crystal & case & functional & remark & log10 of the reactive uptake coefficient at 300 °C, excluding site blocking by the layer \\
\hline
reaction Rh(EtCp)(cod)* → Rh(cyclo[C(CHCH3)CHCHCHCH])(cod)* + H* on Rh(211) precovered with 7.9 NH per nm² & 1.78 nm² cell, cod: 1,5-cyclooctadiene & harmonic transition-state theory on r2SCAN+rVV10//rev-vdW-DF2 & the same calculation in rev-vdW-DF2 missed its lab check on clean surfaces' barriers; any barrier to entering the layer is left out; the slab's lower magnetic state isn't used; may be too fast, as any rise to the separated fragments isn't counted & -0.9 \\
CH$_3$CH$_2$OH* → CH$_2$CH$_2$OH* + H* on Ir(111) already carrying 2.9 × 10¹⁴ PF$_3$/cm² & lateral cell area: 1.03 nm² & harmonic transition-state theory on RPBE//rev-vdW-DF2 & any barrier to entering the layer is left out & -13.6 \\
reaction Ru(PhEt)(chd)* → Ru(cyclo[C(CH2CH2)CHCHCHCHCH])(chd)* + H* on Ru(10-15) precovered with 11.8 H per nm² & 1.69 nm² cell, PhEt: ethylbenzene, chd: 1,3-cyclohexadiene & harmonic transition-state theory on rev-vdW-DF2 & this method missed its lab check on clean surfaces' barriers; any barrier to entering the layer is left out; may be too fast, as any rise to the separated fragments isn't counted & 0.0 \\
elementary step HCHO* → HCO* + H* on F-covered Mo(110) with 10.7 preadsorbed F atoms per nm² & lateral cell area: 1.12 nm² & harmonic transition-state theory on RPBE//rev-vdW-DF2 & the layer has a lower arrangement that the search missed; the layer rearranges into a higher form than its reference, and a lower one may exist; any barrier to entering the layer is left out & 0.0 \\